Simulation summary

ligand redistribution YCl$_{3}$(g) + AlH$_{3}$(g) → YHCl$_{2}$(g) + AlH$_{2}$Cl(g) / ωB97X-D3(BJ) / newly formed Y–H bond distance in product 1: 1.97 Å / Mayer bond order between the newly bonded Y and H atoms in the first product: 0.95 / Y Hirshfeld charge (first product): 0.86 e / length of the new aluminum–chlorine bond in the second reaction product: 2.10 Å / Al-Cl Mayer BO (bond formed, product 2): 1.18 / Hirshfeld charge on Al in the second product: 0.52 e
gaseous YHCl2⁻, doublet, anion of: dichlorohydridoyttrium / ωB97X-D3(BJ) / r(Y-H): 2.029 Å / Y–Cl distance (center to ligand): 2.513 Å / Cl-Y-Cl bond angle: 115 degrees / minimum bond angle θ(Cl–Y–H): 110 degrees / maximum Cl-Y-H angle: 111 degrees